HSE03 predicts that Al₂In₂N₃P in Cm has a volume of 15.0 Å³/atom.